{"formula": "monoclinic C10H10N2NiS8", "sg": "P21/c, monoclinic", "xc": "HSE06", "calculated electronic band gap [eV]": 0.3}
{"formula": "ScOF", "sg": "P21/c", "xc": "HSE06", "calculated electronic band gap [eV]": 6.5}